Simulation summary

1. Sr2FeO3 (Immm, #71): r²SCAN bulk modulus K 105 GPa
2. Ba2Ca2Zn (I4/mmm): r2SCAN+rVV10 bulk modulus K 17 GPa